First-principles data

Calculations on the reaction Ga-O + CH3OH → Ga-OCH3 + H-O of one molecule with one Ga-O bond in InGaZnO₄ (amorphous) (at one 1.84 Å bond picked for a low product, with the attacked Ga bonded to 4 O, and the leaving O to 2 Ga and 1 Zn at angles of 111° and 123° to the bond, before the molecule comes) with r²SCAN+rVV10 (remark: a learned potential made the glass) yield a Bader charge of the attacked Ga of 1.89 e and a Bader charge of the leaving O of -1.30 e.